Within HSE06 on r2SCAN geometries, GaAlAs2 (P-4m2) at a substitutional Si doping level of 1.4×10²¹/cm³ (6.25% of As positions) (ordered alloy, periodic array of neutral dopants, at the undoped r2SCAN lattice, no spin-orbit coupling) (remark: this method missed its lab check) is found to have a calculated change in the band gap (undoped host with as many holes in jellium) of -0.009 eV, a rise of the absorption edge (undoped host with as many holes in jellium) of 0.376 eV, an optical effective mass (undoped host with as many holes in jellium) of 0.494 m_e and a unscreened plasma energy (undoped host with as many holes in jellium) of 1.95 eV. Within r2SCAN + Landauer transport, the bcc Mo(001) / 6.7 N atoms per nm² / bcc Mo(001) junction (listed from the bottom up, close-packed rows parallel) (remark: this method missed its lab check on sharp joins of pure metals; an idealized interface; a lower electronic state may exist; it has moments that may be an artifact) is found to have a specific resistance of 1.22 fΩ m², a mean electron reflection probability of 60.2 % and a Landauer conductance per area of 0.4947 ×10¹⁵ S/m². Within rev-vdW-DF2, the sublimation Ga2(C4H7O3)2(Me)4(s) → Ga2(C4H7O3)2(Me)4(g) (C4H7O3 has SMILES COC(=O)C(C)[O-]) (molecular crystal, space group P21, 2 formula units per primitive cell) (remark: this method missed its lab check on differences between like compounds; this functional's sublimation energies depend on the pseudopotentials) is found to have a static sublimation energy (no vibrations) of 118.8 kJ/mol, a sublimation enthalpy at 298 K of 114.1 kJ/mol, an energy to separate the crystal into unrelaxed molecules of 126.8 kJ/mol and an energy change of a free molecule on relaxing from its shape in the crystal of -7.9 kJ/mol. Within ωB97M-V/SMD//B3LYP-D4 with no outer waters, the aqueous species Ce(C5H7O2)2(H2O)4⁺ (square antiprismatic, doublet, ligand bound by 4 carbonyl O; ligand, in any protonation state: acetylacetonate) is found to have a HOMO energy of -8.412 eV, a LUMO energy (may be a diffuse state) of 0.363 eV, a continuum solvation energy of -339.8 kJ/mol and a dipole moment (about the center of mass) of 13.16 D. the reaction Hf(NH3)Cp2Cl2* → Hf(NH2)Cp2Cl2* + H* on Hf/N-terminated HfN(100) was studied in RPBE//rev-vdW-DF2 (remark: the barrier may be far too high, as the path may not begin at the reactant's lowest pose; only an estimate, as no saddle converged), where its activation barrier from the adsorbed reactant equals 0.92 eV. The band of the skeletal bend at CH bonded to two C and Ru (mixed with the antisymmetric Ru-C stretch of CH bonded to two C and Ru; skeletal bend at C bonded to two C, Ir and Ru; the lower in wavenumber of 2 such; 4 modes per cell) at the reacting site after the step RuCp2 → C10H9Ru* + H* (RuCp2 dissociates at a C-H bond of a ring) on Ir(111) covered by a quarter monolayer of fcc-hollow O in a (2×2) structure (1.0 nm² cell) was studied in r2SCAN+rVV10 (remark: such values missed their lab check in r2SCAN+rVV10; the product may have lower forms), where its harmonic wavenumber of the band's lowest mode equals 570 cm-1 and its harmonic wavenumber of the band's highest mode equals 615 cm-1. interstitially incorporated Sn in amorphous Ta2O5 (charge +2, mean over cells) was studied in HSE06 on r2SCAN geometries (remark: not checked against measurements; a learned potential made the glass), where its barrier to migrate 10 Å from its lowest site equals 2.79 eV. Within PW6B95-D3(BJ)//ωB97X-D3(BJ), the post-reaction complex for the gas-phase ligand metathesis NbH3F2 + AlH3 → NbH4F + AlH2F (singlet) (remark: not checked against measurements) is found to have an enthalpy at 298 K relative to the separated reactants of -146.2 kJ/mol.